Computed values

MgCu3 [Pm-3m] (lattice parameters set to Cu3Ag values) was studied in LDA, where its bulk modulus equals 127 GPa.